First-principles data

crystal  symmetry  functional  result
Sr2Ag3In4Ga  P-4m2  r2SCAN  real part of the dielectric function at 633 nm -13; imaginary part of the dielectric function at 633 nm 14
CaYbAt4  P2/m  r²SCAN+rVV10  zz component of the Ca electric-field-gradient tensor in its principal axis system -0.055 ×10²¹ V/m²; Ca-site field-gradient asymmetry parameter 0.18; magnitude of the Ca quadrupole coupling constant 0.054 MHz; Ca NQR frequency ν_NQR (highest line) 0.012 MHz; zz component of the Yb electric-field-gradient tensor in its principal axis system -0.43 ×10²¹ V/m²; Yb-site field-gradient asymmetry parameter 0.25